Computed values

B2GP-PLYP-D3(BJ)//ωB97X-D3(BJ) run on gas-phase dissociative electron attachment e⁻ + Pd(OH)(dmap) → Pd(OH) + dmap⁻, dmap: 1-dimethylamino-2-propoxo (remark: not checked against measurements) finished: thermochemical threshold at 0 K = 1.47 eV
DD-r²SCAN run on ordered Hf₀.₅Zr₀.₅O₂ in Pc, Mg on the Hf site adjacent to Ta on the Hf site (Mg_Hf–Ta_Hf), ordered alloy, ground-state structure in each charge state (remark: the supercell may bias an open shell's anisotropy; not checked against measurements) finished: ∂E^f/∂ε_biax, (001) plane, tensile ε > 0, q = -2, E_F = VBM = 11 meV/%, linear coefficient of E_f(ε) for uniaxial stress in the [100] direction, ε > 0 in tension, charge state -2, ε_F at the VBM = 48 meV/%
HSE06 run on interstitial In near the interface of amorphous HfO2 on amorphous In3GaZn2O8, 1.0 Å into the amorphous HfO2 from interface 1, bonded to 4 O at charge +3, bonded to 1 In + 3 O at charge +1 (remark: one site in one model; a metastable level; includes a wider rearrangement of the stack; not converged with the cell's size; this method missed its lab check; includes rebonding) finished: vertical defect level above the valence band edge of amorphous In₃GaZn₂O₈, charge state +2 to +1 = 2.45 eV, E(q = +1, geometry of q = +2) − E(q = +1, relaxed geometry) = 1.13 eV, vertical defect level above the valence band edge of amorphous In₃GaZn₂O₈, charge state +1 to +2 = 0.31 eV, E(q = +2, geometry of q = +1) − E(q = +2, relaxed geometry) = 1.01 eV, mass-weighted structural difference between the equilibrium geometries in charge states +2 and +1 = 8.1 amu^½ Å
r²SCAN on HSE06 geometries run on monoclinic hafnium oxide, Al on the Hf site adjacent to an interstitial Cu atom (Al_Hf–Cuᵢ), charge -1, spin 1/2, about C1 symmetry, nucleus: O with 1 Al at 1.89 Å, 1 Cu at 1.95 Å and 2 Hf at 2.12 to 2.16 Å, 1.95 Å from the atom with the most spin (remark: this charge is never the stable one) finished: ∫(ρ↑ − ρ↓) dV over the atom's Voronoi cell = 0.066 electrons